According to DFT-r2SCAN, Fe₆AlSn(001) (P4/mmm) has a work function of 4.40 eV.

At the band alignment in G0W0 (on r2SCAN's bands) level, AgC₄N₃(010) (Ima2) shows an ionisation energy by G0W0 at the most stable face of 7.44 eV and an electron affinity by G0W0 of 1.60 eV.

According to the study of doping limits (r2SCAN, against HSE06's band edges), KPrMo₂O₈ (I-4) has a p-type doping limit above the valence-band top of 2.65 eV and a n-type doping limit below the conduction-band bottom of 0.45 eV.

At the r2SCAN, against HSE06's band edges level, Sr on La's site in weberite-type La3TaO7 (Cmcm) shows a defect's donor level, below the conduction-band bottom of 4.33 eV, a defect's acceptor level, above the valence-band top of 0.83 eV and a defect's deepest level, from the nearer band edge of 0.83 eV.

At the DFT-r2SCAN level, Sc₄TaN₅ (Immm) shows an elongation of the equilibrium shape of 1.01, a flatness of the equilibrium shape of 1.005, a mean surface energy of the equilibrium shape of 1.45 J/m², a formation energy of a 5 nm particle of -1.879 eV per atom and a sphericity of the equilibrium shape of 0.81.

At the DFT-r2SCAN level, TaO(AsO4) (Pnma) shows a shear modulus of 44 GPa and a Young's modulus of 118 GPa.

According to DFT-r2SCAN, GeSiTe₃ (P-31m) has a volume of 30.2 Å³/atom.

According to DFT-r2SCAN, Ta₆Fe₇ (R-3m) has a volume of 14.3 Å³/atom.